Task: estimate the ωB97X result for Y2LuAlO6 (space group R-3, rhombohedral).
Answer: calculated widest gap in the density of states around E_F 10.87 eV and calculated highest occupied to lowest unoccupied eigenvalue gap 10.87 eV